We ran r2SCAN with HSE06 band edges on the point defect Se(O) in tetragonal ZrO2 (P42/nmc, tetragonal) (remark: the carriers may be the host's own; the host's gap may be too narrow; the carriers probably lie mostly on the host's atoms) and found that its charge-state transition level (0/-2) referenced to the VBM is 5.15 eV and its charge-state transition level (0/-2) under the CBM is 0.56 eV.

When a nearest-neighbor C(O)–Mg(Hf) pair in monoclinic HfO2 (P21/c, monoclinic) (most favourable atomic arrangement for each defect charge) is calculated with DD-r2SCAN (remark: not checked against measurements), the charge-state transition level (+2/+1) referenced to the VBM is 3.77 eV, the linear pressure coefficient of ε(+2/+1) − E_VBM is -9 meV/GPa and the linear pressure coefficient of E_CBM − ε(+2/+1) is 17 meV/GPa.

We ran DD-RSH-CAM on the point defect Si(Se) in monoclinic As2Se3 (P21/c, monoclinic) (occupying 4e with 2 As neighbours at an average 2.43 Å) (remark: a charge may not be stable) and found that its charge-state transition level (0/-1) referenced to the VBM is 1.30 eV, its charge-state transition level (0/-1) under the CBM is 0.89 eV, its charge-state transition level (-1/-2) referenced to the VBM is 1.31 eV and its charge-state transition level (-1/-2) under the CBM is 0.88 eV.

When the point defect Au(C) in diamond (C) is calculated with r2SCAN with HSE06 band edges (remark: spin-orbit coupling matters here, and is left out; less sure for a partly filled d or f shell; the host's gap may be too narrow), the charge-state transition level (+1/0) referenced to the VBM is 1.85 eV, the charge-state transition level (+1/0) under the CBM is 3.45 eV, the charge-state transition level (0/-1) referenced to the VBM is 3.63 eV, the charge-state transition level (0/-1) under the CBM is 1.67 eV, the charge-state transition level (-1/-2) referenced to the VBM is 4.72 eV and the charge-state transition level (-1/-2) under the CBM is 0.58 eV.

When I on Si's site in diamond cubic Si (Fd-3m) is calculated with G₀W₀@r2SCAN + r2SCAN relaxation energies (remark: not converged with the cell's size; not checked against measurements), the charge-state transition level (+2/+1) referenced to the VBM is 0.53 eV and the charge-state transition level (+1/0) referenced to the VBM is 1.02 eV.

When a nearest-neighbor O(i)–O(i) pair in bixbyite In2O3 (most favourable atomic arrangement for each defect charge) is calculated with HSE06 hybrid DFT (remark: not checked against measurements), the charge-state transition level (0/-2) referenced to the VBM is 2.41 eV, the linear pressure coefficient of ε(0/-2) − E_VBM is 6 meV/GPa and the linear pressure coefficient of E_CBM − ε(0/-2) is 31 meV/GPa.

When the point defect Zr(Ga) in 3C-GaP is calculated with DD-RSH-CAM (remark: less sure for a partly filled d or f shell; this method missed its lab check), the charge-state transition level (+1/0) referenced to the VBM is 1.39 eV, the charge-state transition level (+1/0) under the CBM is 0.92 eV, the charge-state transition level (0/-1) referenced to the VBM is 2.04 eV and the charge-state transition level (0/-1) under the CBM is 0.27 eV.

We ran PBEsol on r2SCAN geometries on an extra Ga atom in amorphous Si2N2O (mean over cells' lowest sites) (remark: not checked against measurements; a learned potential made the glass; the guest binds to a flaw of the glass in some cells; inside a band) and found that its charge-state transition level (+3/+1) referenced to the VBM is -0.15 eV.